Simulation summary

amorphous multicomponent oxide with In, Ga and Zn cations in a mole ratio of 2:1:2, O atom (bonded to 1 In and 2 Ga; 2.79 Å from the defect) at two interstitial H from a split H2 (charge 0; as one H on metal and a hydroxyl; the metals nearest to either H are In at 1.9 Å, Zn at 2.4 Å, Zn at 2.4 Å, Zn at 2.5 Å and Zn at 2.5 Å)
functional: HSE06 on r2SCAN geometries
remark: such values missed their lab check; a learned potential made the glass; the sign means little, as η is near 1
quadrupole coupling C_Q of ¹⁷O: 5.13 MHz

amorphous In-Zn oxide (In:Zn = 2:1), O atom (bonded to 3 In; 2.63 Å from the defect) at an O vacancy (charge 0; the missing O was bonded to 4 In; nearest metals In at 1.7 Å, In at 2.4 Å, In at 2.5 Å, In at 2.8 Å and Zn at 3.7 Å)
functional: LAK on r2SCAN geometries
remark: such values missed their lab check; a learned potential made the glass; includes a lasting rearrangement of the glass
quadrupole coupling C_Q of ¹⁷O: 4.51 MHz